DFT results

Formula & Space group & Theory & Calculated insulating-spin bandgap [eV] \\
\hline
double perovskite Sr$_2$NiReO$_6$ & - & r2SCAN & 1.84 \\
Ruddlesden–Popper La$_4$Co$_3$O$_{10}$ & P2$_1$/c & r2SCAN & 0.88 \\